DFT results

compound  case  method  shortest Al-Al bond distance [Å]  longest Al-Al bond distance [Å]  bond length between surface Al and adsorbate Cl [Å]  bond length between surface Al and adsorbate Zr [Å]
pristine Al(111)  surface Al atom (bonded to 6 Al, and to Cl and Zr of the adsorbate; 0.3 Å above the adsorbate-free surface's top heavy atom; one of 2 alike) beside intact adsorbed ZrCl4, coverage 0.91 per nm²  r²SCAN+rVV10  2.82  2.89  2.35  3.18